First-principles data

- Bi on B's site beside a vacancy of N in free-standing monolayer h-BN: DFT-HSE06 (remark: depends on the cell's size; not checked against measurements) formation energy when neutral (from solid Bi, α-B and N2 gas) 9.77 eV
- Ru [P6₃/mmc, No. 194], ordered alloy with yttrium at a site fraction x = 1/16 on the ruthenium sublattice, Ru₁₅Y (P6̄m2), uncharged cell, stretched in the [0001] direction with all other strains free to relax: DFT-r2SCAN (remark: run without spin, though a magnetic state lies lower at the highest stress) lateral strain normal to both the tensile axis and [21̄1̄0] at 15% elongation -2.8 %, lateral strain normal to both the tensile axis and [21̄1̄0] at 17.5% elongation -3.2 %, lateral strain normal to both the tensile axis and [21̄1̄0] at 20% elongation -3.6 %
- layered hexagonal (held flat) Zn0.67Mg0.33O with Sc on 4.17% of the cation sites and compensating vacancies on 2.08% of the cation sites, stress-free, one quasi-random Zn29Mg16Sc2O48 cell: DFT-PBEsol (remark: not checked against measurements) ΔE relative to wurtzite 23.6 meV per formula unit
- N₂O* → NO* + N* on Rh(111) already carrying 9.9 × 10¹⁴ CO/cm², periodic surface cell of 1.01 square nanometres: rev-vdW-DF2 (remark: not checked against measurements) reaction energy with each species adsorbed separately -0.65 eV
- pristine Mo(110) after an uptake of 14.3 F atoms nm⁻², recoil ejection of F from the surface, single trajectory, topmost F bonded to 2 Mo atoms of the slab and given 5.598 eV of kinetic energy along the outward normal, 0.84 nm² supercell, T = 0 K: r2SCAN molecular dynamics site-projected magnetic moment of the F (atomic spheres) at 7.41 fs 0.00 Bohr magnetons, site-projected magnetic moment of the F (atomic spheres) at 16.27 fs 0.00 Bohr magnetons, site-projected magnetic moment of the F (atomic spheres) at 25.51 fs 0.00 Bohr magnetons, site-projected magnetic moment of the F (atomic spheres) at 39.66 fs 0.48 Bohr magnetons, site-projected magnetic moment of the F (atomic spheres) at 56.27 fs 0.52 Bohr magnetons
- second saddle point on the hydrolysis pathway of the Si-N bond of Si(NH₂)₃-NH₂, a Si3N4 cluster model, in water, 6 further explicit waters, in pure water, associative path; at this point: Si-N breaks: B3LYP-D4/C-PCM Si–N(leaving group) distance 2.624 angstrom, magnitude of the imaginary vibrational frequency 92 1/cm
- gas-phase ion-pair formation e⁻ + HfCp(NMe2) → HfCp⁺ + NMe2⁻ + e⁻: CCSD(T)//ωB97X-D3(BJ) (remark: not checked against measurements; a ground state's spin is unsure) thermochemical threshold at 0 K 9.47 eV
- reaction 4 TiCpCl3(g) + 30 H2(g) → Ti(s) + 3 TiCl4(g) + 20 CH4(g): RPBE//rev-vdW-DF2 (remark: this method missed its lab check, putting depositions too far uphill) reaction energy (electronic) -22.38 eV, reaction Gibbs energy at 200 °C with all gaseous species at partial pressures of 1 bar -12.73 eV, reaction Gibbs energy at 300 °C with all gaseous species at partial pressures of 1 bar -11.65 eV, reaction Gibbs energy at 400 °C with all gaseous species at partial pressures of 1 bar -10.46 eV
- Ga vacancy near the GaAs(110)/HfO₂ interface, depth 3.3 Å in GaAs from interface 2, the lower (110) GaAs face in contact with HfO₂, bonded to 4 As: DFT-HSE06 (remark: one site in one model; a metastable level; the defect moves or rebonds away from this site; this method missed its lab check; includes rebonding) vertical charge transition level above the GaAs VBM (charge +1 → 0) 1.34 eV, ionic relaxation energy in charge state 0 after a vertical transition from charge state +1 0.50 eV, ΔQ between the relaxed geometries of charge states +1 and 0 24.5 amu^½ Å
- abstraction (PhEt)Ru(C4H6) + NH₂ → Ru(cyclo[C(CHCH₃)CHCHCHCHCH])(CH₂CHCHCH₂) + NH₃ in the gas phase, PhEt: ethylbenzene: transition-state theory with Eckart tunneling on PBE0-D3(BJ)//ωB97X-D3(BJ) (remark: not checked against measurements) log10 k at 100 °C (high-pressure limit, k in cm³ molecule⁻¹ s⁻¹) -14.2, log10 k at 200 °C (high-pressure limit, k in cm³ molecule⁻¹ s⁻¹) -14.0, log10 k at 300 °C (high-pressure limit, k in cm³ molecule⁻¹ s⁻¹) -13.9, log10 k at 400 °C (high-pressure limit, k in cm³ molecule⁻¹ s⁻¹) -13.8
- Ta₂N [P3̄1m, No. 162], K_Ta: DFT-r2SCAN net Bader charge of potassium 0.50 e, magnetic moment on the K atom 0 Bohr magnetons, Ω_rel 7.2 Å3, shortest K-N interatomic distance 2.32 angstrom, shortest K-Ta interatomic distance 2.98 angstrom
- theta-Al₂O₃ [C2/m, No. 12], nearest-neighbor F_O–Ga_Al pair, charge 0, spin 1/2, on the Al site with 4 O at a mean 1.77 Å and the O site with 3 Al at a mean 1.83 Å, about Cs symmetry, nucleus: O with 3 Al at 1.76 to 1.88 Å, 3.19 Å from the atom with the most spin, mean of 2 alike: PBEsol on HSE06 geometries (remark: this charge is never the stable one) isotropic ¹⁷O HFCC -23.2 MHz, ¹⁷O anisotropic hfi parameter (A∥ − a)/2 -1.96 MHz, nuclear quadrupole coupling constant of ¹⁷O 2.89 MHz, spin density integrated over the atom's Voronoi cell 0.026 electrons